formula & symmetry & method & result \\
\hline
Sc3Co2Sn & P-4m2 & r²SCAN & current spin polarization along the optimal direction 0.0 %; largest altermagnetic band splitting 0.00 eV; average altermagnetic spin splitting 0.000 eV \\
monoclinic NaCuFeF6 & Pc & r2SCAN+U & current spin polarization along the optimal direction 0.0 %; largest altermagnetic band splitting 0.00 eV; average altermagnetic spin splitting 0.000 eV; energy of the lowest non-altermagnetic order relative to the lowest altermagnetic order -1.8 meV per magnetic atom \\
monoclinic CrAsO4 & P2_1/c & r2SCAN+U & current spin polarization along the optimal direction 0.0 %; largest altermagnetic band splitting 0.00 eV; average altermagnetic spin splitting 0.000 eV; energy of the lowest non-altermagnetic order relative to the lowest altermagnetic order -2.3 meV per magnetic atom \\
RbVBr3 & P63/mmc & r2SCAN+U & current spin polarization along the optimal direction 0.0 %; largest altermagnetic band splitting 0.00 eV; average altermagnetic spin splitting 0.000 eV; energy of the lowest non-altermagnetic order relative to the lowest altermagnetic order -0.7 meV per magnetic atom \\
RbCoO2 & Cmce & r²SCAN & current spin polarization along the optimal direction 0.0 %; largest altermagnetic band splitting 0.00 eV; average altermagnetic spin splitting 0.000 eV; energy of the lowest non-altermagnetic order relative to the lowest altermagnetic order -0.2 meV per magnetic atom \\
perovskite CaRhO3 & Pnma & r²SCAN & current spin polarization along the optimal direction 0.0 %; largest altermagnetic band splitting 0.00 eV; average altermagnetic spin splitting 0.000 eV \\
orthorhombic CrTeO3 & Pnma & r2SCAN+U & current spin polarization along the optimal direction 0.0 %; largest altermagnetic band splitting 0.00 eV; average altermagnetic spin splitting 0.000 eV; energy of the lowest non-altermagnetic order relative to the lowest altermagnetic order -0.6 meV per magnetic atom \\
rhombohedral PdF3 & R-3 & r²SCAN & current spin polarization along the optimal direction 0.0 %; largest altermagnetic band splitting 0.00 eV; average altermagnetic spin splitting 0.000 eV \\